gaseous Al(acac), name: (acetylacetonato)aluminium by G0W0@ωB97X-D3(BJ)//ωB97X-D3(BJ) (remark: not checked against measurements) -> binding energy of occupied level 2 counted down from the HOMO, degenerate levels counted once 9.5 eV, binding energy of occupied level 3 counted down from the HOMO, degenerate levels counted once 10.6 eV, binding energy of occupied level 4 counted down from the HOMO, degenerate levels counted once 12.2 eV, binding energy of occupied level 5 counted down from the HOMO, degenerate levels counted once 12.9 eV, binding energy of occupied level 6 counted down from the HOMO, degenerate levels counted once 13.7 eV, binding energy of occupied level 7 counted down from the HOMO, degenerate levels counted once 14.2 eV